{"formula": "TiTaC", "case": "thin (11-20)-oriented layer, thickness ~9 Å, V replacing the outermost Ta atoms", "xc": "PBEsol", "mean nearest-neighbour distance [angstrom]": 2.043, "thickness t measured between outermost atomic centres [angstrom]": 7.505, "distance from a substituent to the closest unsubstituted atom of the slab [angstrom]": 1.896}
{"formula": "(100)-oriented CuBiOTe surface", "sg": "P4/nmm, tetragonal", "case": "4.1 Å slab", "xc": "PBE", "mean nearest-neighbour distance [angstrom]": 2.289, "geometric slab thickness excluding atomic radii [angstrom]": 2.484, "minimum atomic pair distance r_min [angstrom]": 2.123}
{"formula": "(100)-oriented TiPtSi2 surface", "sg": "Pmn21, orthorhombic", "case": "4.0 Å slab", "xc": "PBE", "mean nearest-neighbour distance [angstrom]": 2.463, "geometric slab thickness excluding atomic radii [angstrom]": 2.296, "minimum atomic pair distance r_min [angstrom]": 2.425}
{"formula": "(010)-oriented TiTaGe2 surface", "sg": "Amm2, orthorhombic", "case": "9.1 Å slab", "xc": "PBE", "mean nearest-neighbour distance [angstrom]": 2.663, "geometric slab thickness excluding atomic radii [angstrom]": 7.438, "minimum atomic pair distance r_min [angstrom]": 2.612}
{"formula": "(110)-oriented TaAs surface", "sg": "I41md, tetragonal", "case": "7.3 Å slab", "xc": "r2SCAN", "mean nearest-neighbour distance [angstrom]": 2.545, "geometric slab thickness excluding atomic radii [angstrom]": 6.503, "minimum atomic pair distance r_min [angstrom]": 2.467}
{"formula": "(110)-oriented D03 TaW3 surface", "case": "4.5 Å slab", "xc": "PBEsol", "mean nearest-neighbour distance [angstrom]": 2.608, "geometric slab thickness excluding atomic radii [angstrom]": 2.358, "minimum atomic pair distance r_min [angstrom]": 2.582}
{"formula": "TaMoN2", "case": "thin (10-10)-oriented layer, thickness ~8 Å, P replacing the outermost N atoms", "xc": "PBE", "mean nearest-neighbour distance [angstrom]": 2.201, "thickness t measured between outermost atomic centres [angstrom]": 7.921, "distance from a substituent to the closest unsubstituted atom of the slab [angstrom]": 2.535}
{"formula": "(001)-oriented anatase HfO2 surface", "case": "10.6 Å slab", "xc": "PBE", "mean nearest-neighbour distance [angstrom]": 2.068, "geometric slab thickness excluding atomic radii [angstrom]": 8.957, "minimum atomic pair distance r_min [angstrom]": 2.061}